First-principles data

Task: estimate the r²SCAN result for monoclinic CaHfLi2Se4 [P2/m].
Answer: atomic volume 22.0 Å3/atom